Simulation summary

Task: estimate the HSE06 ΔSCF on r2SCAN+rVV10 geometries result for a surface Zn atom (bonded to 4 O; 1.5 Å below the adsorbate-free surface's top heavy atom) beside the adsorbed product of the step O-H* + O-Mg(C5H5)* → (O)2Mg* + CpH (earlier: MgCp2 binds at O-H and loses Cp as CpH) on a-InGaZnO4 functionalized with OH at 6.9 groups/nm² (at a coverage of 0.86/nm²) (remark: its lab check passed, but had no case like this; one small patch, and a learned potential made the glass; the surface is metastable, as it has a lower form; the product may have lower forms).
Answer: Zn 2p3/2 binding energy shift relative to the substrate peak 0.08 eV